YAgS2 (R-3m); r2SCAN meta-GGA; density-of-states mass of the electrons 2.83 mₑ; electron mass in the lightest direction 0.89 mₑ; electron mass in the heaviest direction 2.65 mₑ; electrons' distance to the next band at their edge 1.28 eV; density-of-states mass of the holes 4.41 mₑ; hole mass in the lightest direction 0.56 mₑ
BiCl3 (P-31c); r2SCAN+D4; density-of-states mass of the electrons 1.08 mₑ; electrons' least distance to the next band, among the states near their edge 0.00 eV; electron mass in the lightest direction 0.41 mₑ; electron mass in the heaviest direction 0.74 mₑ; electrons' distance to the next band at their edge 0.00 eV; density-of-states mass of the holes 0.59 mₑ